Compound  Space group  Theory  Result
SnF4  I4_1/a  r2SCAN  principal EFG component Vzz at the Sn site 3.72 ×10²¹ V/m²; quadrupole asymmetry parameter for tin 0.00; principal EFG component Vzz at the F site 12.3 ×10²¹ V/m²; quadrupole asymmetry parameter for fluorine 0.60
Pd3Au3Al2  P-62m  r2SCAN  principal EFG component Vzz at the Pd site 8.69 ×10²¹ V/m²; quadrupole asymmetry parameter for palladium 0.22; modulus of the palladium nuclear quadrupole coupling e²Qq/h 139 MHz; max. NQR freq. (Pd) 41.2 MHz; principal EFG component Vzz at the Al site 1.26 ×10²¹ V/m²; quadrupole asymmetry parameter for aluminum 0.00
Sr2CaSe3  P-3m1  r²SCAN+rVV10  principal EFG component Vzz at the Sr site -0.53 ×10²¹ V/m²; quadrupole asymmetry parameter for strontium 0.00; modulus of the strontium nuclear quadrupole coupling e²Qq/h 3.88 MHz; max. NQR freq. (Sr) 0.647 MHz; principal EFG component Vzz at the Ca site 0.38 ×10²¹ V/m²; quadrupole asymmetry parameter for calcium 0.00
SnPt2La2  P4/mbm  r2SCAN  principal EFG component Vzz at the La site -5.57 ×10²¹ V/m²; quadrupole asymmetry parameter for lanthanum 0.68; modulus of the lanthanum nuclear quadrupole coupling e²Qq/h 27.7 MHz; max. NQR freq. (La) 5.66 MHz; principal EFG component Vzz at the Sn site 3.04 ×10²¹ V/m²; quadrupole asymmetry parameter for tin 0.00